DFT results

Ba2Nb2O7 (010) (Cmcm)
functional: r2SCAN
ionisation energy: 7.16 eV

AgZn2GaS4 (110) (Pmn2_1)
functional: r2SCAN
ionisation energy: 6.13 eV

Ba2H3I (10-11) (P-3m1)
functional: r2SCAN
ionisation energy: 4.48 eV

Ba2MgO3 (103) (Fddd)
functional: r2SCAN
ionisation energy: 2.88 eV

wurtzite-derived Mg2SbN3 (Cmc21), (100) surface
functional: r2SCAN
ionisation energy: 5.06 eV

Na2Sn2S3 (001) (C2/m)
functional: r2SCAN+rVV10
ionisation energy: 5.12 eV

K5Sc3F14 (001) (P4/mnc)
functional: r2SCAN
ionisation energy: 6.00 eV

Cs2MgH4 (001) (I4/mmm)
functional: r2SCAN
ionisation energy: 3.00 eV

CuBS2 (110) (I-42d)
functional: r2SCAN
ionisation energy: 5.54 eV

rock-salt NaCl (Fm-3m), (100) surface
functional: r2SCAN+rVV10
ionisation energy: 7.01 eV
observed: NaCl (Fm-3m): ionisation energy 9 eV

ordered Mg0.5Zn0.5Te (112) (P-4m2)
functional: r2SCAN+rVV10
ionisation energy: 5.75 eV

Rb2In2As2O (P63/mmc), (0001) surface
functional: r2SCAN+rVV10
ionisation energy: 2.06 eV

27R-SiC (R3m), (11-20) surface
functional: r2SCAN+rVV10
ionisation energy: 5.62 eV
observed: SiC (cubic, F-43m): ionisation energy 7 eV (photoemission threshold)

Ga2O3 (010) (Cc)
functional: r2SCAN
ionisation energy: 7.89 eV

B10F12 (I41/a), (101) surface
functional: r2SCAN+rVV10
ionisation energy: 8.39 eV

half-Heusler FeTiTe (110), treated as non-magnetic
functional: r2SCAN
ionisation energy: 3.83 eV

ordered Ta0.5Nb0.5O2 (201) (C2/m)
functional: r2SCAN
ionisation energy: 4.23 eV

ZnBeTe2 (112) (P-4m2)
functional: r2SCAN+rVV10
ionisation energy: 5.45 eV

Al2BiSb (110) (I-42d)
functional: r2SCAN+rVV10
ionisation energy: 4.79 eV

Ba2MgC6O6N6 (0001) (R-3)
functional: r2SCAN
ionisation energy: 5.34 eV

TiO(SO4) (P2_12_12_1), (100) surface plane
functional: r2SCAN
ionisation energy: 9.07 eV

Lu6WO12 (0001) (R-3)
functional: r2SCAN
ionisation energy: 6.11 eV

NiAsO3 (010) (P2_1/c)
functional: r2SCAN+U
ionisation energy: 6.00 eV

KCdGeAs2 (100) (P-1)
functional: r2SCAN+rVV10
ionisation energy: 2.71 eV